DFT results

* dissociative electron attachment to gas-phase WOBr3 yielding O⁻ and WBr3: r2SCAN-D4//ωB97X-D3(BJ) (remark: not checked against measurements) thermodynamic threshold (T = 0 K) 5.80 eV